Calculated properties

Formula, Space group, Theory, Magnetic moment [μB/atom]
triclinic Ni7PtSi8, P-1, r²SCAN, 0.00